Simulation summary

compound; space group; system; functional; remark; result
Ga2PSb; P3m1; -; RPBE; -; mean atomic volume 26.6 A^3/atom
orthorhombic chromium(III) vanadate; No. 63; -; AM05; not the ground state; total magnetic moment per atom 0.50 μ_B/atom
LaNbO₄ (lanthanum orthoniobate); No. 115; at the lattice parameters of LuNbO₄; revTPSS; -; average electron effective mass 0.72 m0
Al5P3AsSb; R3m; -; GFN1-xTB (tight binding); without LO-TO splitting; highest phonon wavenumber at q = 0 (without LO–TO splitting) 422 cm^-1
ordered Ge₀.₅Si₀.₅O₂; No. 113; biaxial ε∥ = +2.4%, (001) plane; PBEsol; -; strain perpendicular to the (001) plane -1.246 %
TaWMo₂; No. 10; -; PBE; -; formation enthalpy -0.09 eV atom⁻¹
ordered Mg₀.₅Zn₀.₅O; No. 46; uniaxially strained by +1.5% along [010]; MACE-MPA-0 (machine-learned potential); -; mean atomic volume 12.3 A^3/atom
CuGa₂Al₃O₈; No. 1; at the lattice parameters of CuIn₂Al₃O₈; PBE; -; "average nearest-neighbour interatomic distance 1.891 Å; mean distance between the gallium site and the 6 closest atoms 2.146 Å"